DFT results

formula; functional; remark; migration barrier of the pair of substitutional Ta and a vacancy on Mo sites [eV]
Ta in bcc Mo (lattice diffusion); RPBE; the same calculation in r2SCAN missed its lab check; 1.26